Calculated properties

Zr2ZnN (space group Cmcm) by rev-vdW-DF2 => calculated VBM–CBM gap 0.00 eV